In₂SnTe (space group I-42d), P(Sn) defect, 1 out of 8; DFT (PBEsol) (remark: doubtful); substitution energy -0.16 eV
TaTi₂Sn₂Se₁₀ (space group P3m1), As(Se) defect (site 9 of 10), 1 out of 30; rVV10; substitution energy 1.21 eV
A15 Nb₃Si, Pd(Si) defect, 1 out of 8; DFT (PBEsol); substitution energy 1.01 eV
theta-TaN (space group P-6m2), Cd(Ta) defect, 1 out of 18; vdW-DF (remark: doubtful: it includes the strain energy of another functional's geometry); substitution energy 5.37 eV
stannite Cu2ZnGeS4 (space group I-42m), In substituting for Zn, 1 in 5; PET-OMat-S (machine-learned potential); substitution energy 1.00 eV
Ti₃Ta₂Al₂C₃ (space group R3m), Zn(Al) defect (next to 6 Al, 3 Ta and 3 Ti), 1 out of 8; SevenNet-l3i5 (machine-learned potential); substitution energy 0.53 eV
Heusler ScPd2In (space group Fm-3m), Pt substituting for Pd, 1 in 16; HSE06 hybrid DFT; substitution energy -0.28 eV
In₂Ga₂P₃As (space group Fmm2), Sn(Ga) defect, 1 out of 8; r²SCAN+D3(BJ)-ATM (remark: doubtful); substitution energy 1.60 eV
Ti₄SnSiN₂ (space group P-6m2), O(N) defect, 1 out of 8; DFT (PBEsol) (remark: doubtful); substitution energy -0.94 eV
MgCdZn₆O₈ (space group Pm), S(O) defect (site 5 of 8), 1 out of 16; r2SCAN meta-GGA; substitution energy 1.81 eV
Sc₃SiS₂ (space group C2/m), In(Sc) defect (site 1 of 2), 1 out of 15; r²SCAN+SOC; substitution energy 3.48 eV
ScTe (space group P63/mmc), Mn substituting for Sc, 1 in 16; r2SCAN meta-GGA; substitution energy 1.70 eV
Nb₂Si₃C₅ (space group P3m1), Ge(C) defect (site 3 of 5), 1 out of 20; r2SCAN meta-GGA; substitution energy 3.01 eV
AgAlSnSe₄ (space group Imma), Hg(Al) defect, 1 out of 4; DFT-LDA (remark: doubtful: it includes the strain energy of another functional's geometry); substitution energy 2.34 eV
α-Li₃N, C(N) defect, 1 out of 8; BLYP+D3(BJ) (remark: doubtful: it includes the strain energy of another functional's geometry); substitution energy 4.43 eV
BaNi₂Cu₃ (space group Cmcm), Mn(Ni) defect, 1 out of 8; HSE06 hybrid DFT (remark: doubtful: it includes the strain energy of another functional's geometry); substitution energy -1.70 eV
V₂Mo₂Ge₃Si₅ (space group Amm2), Zr(V) defect (next to 3 Ge and 7 Si), 1 out of 6; r2SCAN meta-GGA; substitution energy 0.47 eV
CrCo₂Ga Heusler alloy, Zn(Ga) defect, 1 out of 8; r2SCAN meta-GGA; substitution energy 1.06 eV
Cs₃TeO₃F₃ (space group R3), N(O) defect, 1 out of 9; DFT (PBEsol); substitution energy 4.99 eV
AlB2-type TiB₂, Re(Ti) defect, 1 out of 8; MS0 (remark: doubtful: it includes the strain energy of another functional's geometry); substitution energy 3.47 eV
BaMg₂AuAg (space group I4mm), Sr(Ba) defect, 1 out of 5; rev-vdW-DF2 (remark: doubtful: it includes the strain energy of another functional's geometry); substitution energy 0.04 eV
Hf₄PdGa (space group P4/mcc), Ag(Pd) defect, 1 out of 4; HSE06 hybrid DFT (remark: doubtful: it includes the strain energy of another functional's geometry); substitution energy 2.01 eV
orthorhombic perovskite ZnGeO₃, Ru(Ge) defect, 1 out of 8; r2SCAN meta-GGA; substitution energy 2.36 eV
ordered Ga₀.₈₇₅Al₀.₁₂₅As (space group Cmm2), Si(As) defect (site 1 of 4), 1 out of 16; DFT (PBEsol) (remark: doubtful); substitution energy 1.20 eV